## monoclinic CsInTeO₃BrCl [P2₁/c]
r2SCAN results
net magnetic moment: 0.00 μB/atom

## tetragonal SnHg₂SiP₄ [I4̄]
r2SCANh results
net magnetic moment: 0.00 μB/atom

## cubic SnTe₃O₈ [Ia3̄]
HSEsol results
net magnetic moment: 0.00 μB/atom

## ScMgGaAl5 [P4/mmm]
PBEsol results
net magnetic moment: 0.00 μB/atom

## rhombohedral TiSrO₃ [R3̄c]
HSEsol results
net magnetic moment: 0.00 μB/atom

## trigonal GaPHI [P3m1]
HSE06+D3 results
net magnetic moment: 0.00 μB/atom

## monoclinic Be₅Si₂N₆ [C2/c]
r2SCAN results
net magnetic moment: 0.00 μB/atom

## Heusler TiFe₂Sb
r2SCAN results
net magnetic moment: 0.00 μB/atom

## triclinic Mg₅Bi₇SiB₁₅O₄₀ [P1]
HSE06 results
net magnetic moment: 0.00 μB/atom

## tetragonal SnMgP₂ [I4̄2d]
r2SCAN+rVV10 results
net magnetic moment: 0.00 μB/atom

## Li6Mg3CrGe2O12 [P1]
r2SCAN+U results
remark: the magnetic order is undecided
net magnetic moment: 0.08 μB/atom

## orthorhombic UInBa₂S₆ [Pmn2₁]
r2SCAN results
net magnetic moment: 0.00 μB/atom

## tetragonal Cu₈La₃Ca₅O₁₆ [P4/mmm]
r2SCAN results
net magnetic moment: 0.00 μB/atom

## hexagonal W₅Te₂Se₂S₆ [P6̄]
HSE06+D3 results
net magnetic moment: 0.00 μB/atom

## TlAgGeTe3 [Cc]
r2SCAN results
net magnetic moment: 0.00 μB/atom

## monoclinic Ir₂NbB₂ [Cc]
r2SCAN results
net magnetic moment: 0.00 μB/atom

## cubic SnCu₂Mg [Fm3̄m]
r2SCAN results
net magnetic moment: 0.00 μB/atom

## orthorhombic CsAlC₂N₄ [Pnma]
r2SCAN+rVV10 results
net magnetic moment: 0.00 μB/atom

## normal spinel In₂MgS₄
HSE06 results
net magnetic moment: 0.00 μB/atom

## monoclinic Pd₂BeS₃ [C2/m]
r2SCAN results
net magnetic moment: 0.00 μB/atom

## Na2TaN2 [P-3m1]
PBEsol results
net magnetic moment: 0.00 μB/atom

## trigonal Ag₂TeCl₆ [P3̄1m]
r2SCAN+rVV10 results
net magnetic moment: 0.00 μB/atom

## tetragonal BeCaGe [I4₁md]
r2SCAN results
net magnetic moment: 0.00 μB/atom

## orthorhombic CsGeBi [Pnma]
r2SCAN results
net magnetic moment: 0.00 μB/atom

## rhombohedral InTlSeS [R3m]
HSE06+D3 results
net magnetic moment: 0.00 μB/atom

## rhombohedral NaGeB₃ [R3̄m]
r2SCAN results
net magnetic moment: 0.00 μB/atom

## orthorhombic Ba₂HgB₂O₆ [Aea2]
r2SCAN0 results
net magnetic moment: 0.00 μB/atom

## orthorhombic ScSbO₄ [Pnc2]
r2SCAN results
net magnetic moment: 0.00 μB/atom

## Pb6S5 [C2/m]
r2SCAN+rVV10 results
net magnetic moment: 0.00 μB/atom

## rhombohedral RePbSrLiO₆ [R3]
r2SCAN results
net magnetic moment: 0.00 μB/atom

## tetragonal SiTe₂ [I4̄2d]
r2SCAN results
net magnetic moment: 0.00 μB/atom

## orthorhombic TaO₂ [Pca2₁]
r2SCAN results
remark: the magnetic order is undecided
net magnetic moment: 0.00 μB/atom